Computed values

clean Rh(111), surface Rh atom (bonded to 9 Rh, and to C of the adsorbate; 0.1 Å above the adsorbate-free surface's top heavy atom; one of 2 alike) beside intact adsorbed CH2, surface concentration Γ = 1.01 nm⁻² | r²SCAN on r²SCAN+rVV10 geometries (remark: at best metastable, as a reacted form is lower) | Rh Bader charge (ground state): 0.06 e | net Bader charge of the core-ionized rhodium atom, core-hole charge included: -0.07 e